When cubic Cu3VS4(100) covered by orthorhombic CdP2(100) is calculated with r2SCAN+rVV10, the W_sep is 0.64 J m-2 and the dipole-induced potential shift at the interface is -1.00 eV.
We ran r2SCAN+rVV10 on rhombohedral GeTe(11-20) covered by SiO2(100) [I-42d] and found that its W_sep is 0.32 J m-2.
We ran r2SCAN+rVV10 on cubic Y3Al5O12(110) covered by cubic TmAu(110) (remark: this method failed a lab check: work of separation) and found that its W_sep is 2.47 J m-2.
We ran r2SCAN+rVV10 on trigonal SiO2(01-11) covered by tetragonal Ta2B(211) (remark: this method failed a lab check: work of separation) and found that its W_sep is 2.01 J m-2.
We ran r2SCAN+rVV10 on hexagonal BeO(10-10) covered by rhombohedral Ga2O3(10-11) and found that its W_sep is 2.51 J m-2 and its dipole-induced potential shift at the interface is 0.09 eV.
We ran r2SCAN+rVV10 on P63/mmc NiSb(0001) on C2/c ZrMo2O8(20-1) (remark: this method failed a lab check: work of separation) and found that its W_sep is 0.78 J m-2.
When tetragonal MgF2(101) covered by cubic YIr2(111) is calculated with r2SCAN+rVV10 (remark: this method failed a lab check: work of separation), the W_sep is 0.98 J m-2.
We ran r2SCAN+rVV10 on orthorhombic Pt2Ge3(100) covered by hexagonal Mg(10-10) and found that its W_sep is 2.17 J m-2 and its work function of Mg minus that of Pt2Ge3 is -0.91 eV.
We ran r2SCAN+rVV10 on Pm-3m NbO(110) on Pn-3m Cu2O(110) (remark: this method failed a lab check: work of separation) and found that its W_sep is 2.67 J m-2.
We ran r2SCAN+rVV10 on cubic Mg2Ge(111) covered by hexagonal ZnS(0001)A [4H polytype] and found that its W_sep is 1.04 J m-2, its shortest interatomic distance across the interface is 2.58 angstrom and its dipole-induced potential shift at the interface is 1.12 eV.
When D8m W5Si3(100) covered by tetragonal TaAs(001) is calculated with r2SCAN+rVV10 (remark: the work of separation and contact potential missed their lab checks), the W_sep is 2.48 J m-2 and the work function of TaAs minus that of W5Si3 is -0.06 eV.
When Ia-3 Lu2O3(100) on P3121 GeO2(10-11) is calculated with r2SCAN+rVV10, the W_sep is 1.71 J m-2 and the dipole-induced potential shift at the interface is -1.85 eV.
When cubic ZnS(110) covered by cuprite Cu2O(110) is calculated with r2SCAN+rVV10, the W_sep is 0.77 J m-2 and the dipole-induced potential shift at the interface is 0.11 eV.
We ran r2SCAN+rVV10 on tetragonal AgTcO4(101) covered by monoclinic Ni3Sn4(100) (remark: this method failed a lab check: work of separation) and found that its W_sep is 1.14 J m-2.
We ran r2SCAN+rVV10 on hexagonal WS2(0001) covered by cubic Cu3VS4(110) and found that its W_sep is 0.33 J m-2.
When cubic ZrB12(100) covered by tetragonal NbAs(001) is calculated with r2SCAN+rVV10 (remark: the work of separation and contact potential missed their lab checks), the W_sep is 2.40 J m-2 and the work function of NbAs minus that of ZrB12 is -0.39 eV.
When CrSi2-type TaGe2(10-10) covered by tetragonal NbP(001) is calculated with r2SCAN+rVV10 (remark: the work of separation and contact potential missed their lab checks), the W_sep is 2.45 J m-2 and the work function of NbP minus that of TaGe2 is 0.57 eV.
When Fm-3m LaSb(100) on Fd-3m ZnAl2S4(100) is calculated with r2SCAN+rVV10 (remark: this method failed a lab check: work of separation), the W_sep is 0.72 J m-2.
We ran r2SCAN+rVV10 on monoclinic B4C(010) covered by bcc Cr(100) (remark: this method failed a lab check: work of separation) and found that its W_sep is 3.15 J m-2.
When W(110)/β-NaFeO2-type LiGaO2(100) is calculated with r2SCAN+rVV10 (remark: this method failed a lab check: a work of adhesion's change between two substrates), the W_sep is 1.89 J m-2, the work of adhesion (capped at twice the metal surface energy) is 1.89 J m-2 and the θc is 121 degrees.
When Pm-3m LaPd3(100) on Fm-3m KBr(100) is calculated with r2SCAN+rVV10 (remark: this method failed a lab check: work of separation), the W_sep is 0.46 J m-2.
When Cu(111) on ZrC(110) (rock salt structure) is calculated with r2SCAN+rVV10, the W_sep is 2.98 J m-2, the work of adhesion (capped at twice the metal surface energy) is 2.98 J m-2 and the θc is 52 degrees.
We ran r2SCAN+rVV10 on trigonal GaPO4(0001) covered by hexagonal Zr(0001) (remark: this method failed a lab check: work of separation) and found that its W_sep is 2.72 J m-2.
When C2/c Nb2O5(100) on R-3c Al6Ge5(10-11) is calculated with r2SCAN+rVV10, the W_sep is 1.42 J m-2 and the dipole-induced potential shift at the interface is 0.14 eV.